PBEsol predicts that tetragonal MgNa2GeO4 (space group I-4) has a density of 3.24 g/cm³.

r2SCAN predicts that tetragonal BeTi2Ge2 (space group P4/mbm) has an energy of formation of -0.4 eV per atom.

r2SCAN predicts that monoclinic Sn2ScRbO6 (space group C2/m) has a density of 5.08 g/cm³, an energy above competing phases of 1 meV/atom and a cohesive energy of 5.19 eV/atom.

r2SCAN gives monoclinic NaOH (space group P2_1) an electronic permittivity of 2.29, a lowest optical vibration at Γ of 106 cm⁻¹, a highest vibration at Γ, with the longitudinal shift of 3681 cm⁻¹ and a mean frequency of the polar vibrations of 232 cm⁻¹.

r2SCAN gives cubic LaSrLiH6 (space group F-43m) an energy of formation of -0.5 eV per atom.

r²SCAN+rVV10 gives rhombohedral Cd5Cu3Cs4Sb15 (space group R3) a density of 6.08 g/cm³, an energy above competing phases of -23 meV/atom and a cohesive energy of 2.63 eV/atom.

PBEsol gives rhombohedral Bi2YLu (space group R-3m) a phonon-limited resistivity at 300 K along the best direction of 19.70 μΩ cm, a ratio of the highest to the lowest resistivity by direction of 1.01, a phonon-limited resistivity at 77 K by Ziman's formula of 3.73 μΩ cm, a rise of the phonon-limited resistivity with temperature at 300 K of 0.35 % per K, a Drude lifetime of the electrons at 300 K of 33.0 fs and a plasma energy in PBEsol of 2.74 eV.

r²SCAN+rVV10 gives half-Heusler PtTiSb a calculated band gap of 0.0 eV.